Compound; Space group; System; Functional; Result
SrGeP2O8; C2/m; +1.2% (001) biaxial strain; DFT (r2SCAN); "length of lattice vector a 7.946 Å; unit cell dimension b 5.150 Å; unit-cell parameter c 7.301 Å; density 3.902 g/cm3; average nearest-neighbor distance ⟨dNN⟩ 1.646 Å; minimum first-shell distance around P 1.504 Å"
ordered Hf0.5Ti0.5Te2; C2/m; -; rVV10; V/N 29.7 Å3/atom